Simulation summary

CaCrO4(110)/InVO4(011) interface; r2SCAN+rVV10; work of separation 0.615 J/m^2; shortest interatomic distance across the interface 2.15 Å; interface dipole Δ -0.361 eV
Fm-3m Ag(100) on P42/mnm MgSb2O6(001), fit 2; r2SCAN+rVV10 (remark: this method failed a lab check: work of separation); work of separation 1.65 J/m^2